SrAu2SnS4 (I222) by HSE06 -> calculated smallest valence-to-conduction band separation at the same k-point 2.04 eV
Bi4Ti3O12 (I4/mmm) by HSE06 -> calculated smallest valence-to-conduction band separation at the same k-point 3.66 eV
orthorhombic CoCs2O3 (Cmce) by HSE06 -> calculated smallest valence-to-conduction band separation at the same k-point 3.10 eV
RbGa3 (I-4m2) by HSE06 -> calculated smallest valence-to-conduction band separation at the same k-point 0.79 eV, calculated electronic band gap Eg with SOC included 0.57 eV
rhombohedral LiNO3 (R-3c) by HSE06 -> calculated smallest valence-to-conduction band separation at the same k-point 5.58 eV
orthorhombic Cs2S3Ti (Cmcm) by HSE06 -> calculated smallest valence-to-conduction band separation at the same k-point 2.28 eV, calculated electronic band gap Eg with SOC included 2.28 eV
orthorhombic AsCs5F2S4 (Amm2) by HSE06 -> calculated smallest valence-to-conduction band separation at the same k-point 3.17 eV
beta-B4O7Zn by HSE06 -> calculated smallest valence-to-conduction band separation at the same k-point 7.94 eV
hexagonal AlO9Ta3 (P-6c2) by HSE06 -> calculated smallest valence-to-conduction band separation at the same k-point 5.96 eV, calculated electronic band gap Eg with SOC included 5.78 eV
tetragonal HfN4Zr2 (I-42d) by HSE06 -> calculated smallest valence-to-conduction band separation at the same k-point 1.64 eV
tetragonal O6WY2 (P4_2/mnm) by HSE06 -> calculated smallest valence-to-conduction band separation at the same k-point 4.11 eV
hexagonal BaMn2O11Ru4 (P6_3mc) by HSE06 -> calculated smallest valence-to-conduction band separation at the same k-point 0.46 eV
tetragonal Mg5S4Te (I4/mmm) by HSE06 -> calculated smallest valence-to-conduction band separation at the same k-point 2.94 eV
orthorhombic CsCu3Lu2Se5 (Cmcm) by HSE06 -> calculated smallest valence-to-conduction band separation at the same k-point 2.28 eV
antipovite (Cu5O10P2) by r2SCAN+U+rVV10 -> calculated smallest valence-to-conduction band separation at the same k-point 1.96 eV
trigonal CrLiS2 (P-3m1) by HSE06 -> calculated smallest valence-to-conduction band separation at the same k-point 2.77 eV
rhombohedral F6SiSr (R-3m) by HSE06 -> calculated smallest valence-to-conduction band separation at the same k-point 10.07 eV, calculated electronic band gap Eg with SOC included 10.07 eV
Cd2ZnSe2S (Cmc21) by HSE06 -> calculated smallest valence-to-conduction band separation at the same k-point 1.98 eV
tetragonal Cu2MnSiTe4 (I-42m) by r2SCAN -> calculated smallest valence-to-conduction band separation at the same k-point 0.87 eV, calculated electronic band gap Eg with SOC included 0.71 eV
Mn2CrSbO6 (P21/c) by r2SCAN+U -> calculated smallest valence-to-conduction band separation at the same k-point 2.56 eV
monoclinic As2O8Rb2Th (P2_1/c) by HSE06 -> calculated smallest valence-to-conduction band separation at the same k-point 6.25 eV
orthorhombic Ag2Br2HgTe (Cmc2_1) by HSE06 -> calculated smallest valence-to-conduction band separation at the same k-point 2.05 eV, calculated electronic band gap Eg with SOC included 1.81 eV
KCaCl3 (Pm-3m) by HSE06 -> calculated smallest valence-to-conduction band separation at the same k-point 6.44 eV
LiCaPaF8 (I-4) by HSE06 -> calculated smallest valence-to-conduction band separation at the same k-point 6.50 eV
Cu3Mo2O8(OH)2 (P-1) by r2SCAN+U -> calculated smallest valence-to-conduction band separation at the same k-point 2.22 eV
monoclinic BiS6Sb3 (P2_1/m) by HSE06 -> calculated smallest valence-to-conduction band separation at the same k-point 1.82 eV, calculated electronic band gap Eg with SOC included 1.54 eV
monoclinic BaCl6Sn2 (C2/m) by HSE06 -> calculated smallest valence-to-conduction band separation at the same k-point 4.00 eV
orthorhombic CaO3Zn2 (Immm) by HSE06 -> calculated smallest valence-to-conduction band separation at the same k-point 3.70 eV
stannite-type Cu2SiTe4Zn by HSE06 -> calculated smallest valence-to-conduction band separation at the same k-point 1.11 eV, calculated electronic band gap Eg with SOC included 0.80 eV [lab value: band gap 1.47 eV (tetragonal)]
orthorhombic O5Sc2Sr2 (Ima2) by HSE06 -> calculated smallest valence-to-conduction band separation at the same k-point 4.71 eV
trigonal Mg5SeTe4 (P3m1) by HSE06 -> calculated smallest valence-to-conduction band separation at the same k-point 2.71 eV
antifluorite GeMg2 by HSE06 -> calculated smallest valence-to-conduction band separation at the same k-point 1.75 eV, calculated electronic band gap Eg with SOC included 0.44 eV [lab value: smallest direct gap 1.64 eV, band gap 0.54 eV (antifluorite, 298 K)]